First-principles data

Ba4Ag4ZnCoO4Se4 in Cmmm / r2SCAN / average distance from Zn to its 4 nearest neighbors 2.112 Å
Ba3Mg3Au6Zn2Cd in C2 / r2SCAN / average distance from Zn to its 4 nearest neighbors 2.735 Å / average distance from Cd to its 4 nearest neighbors 2.810 Å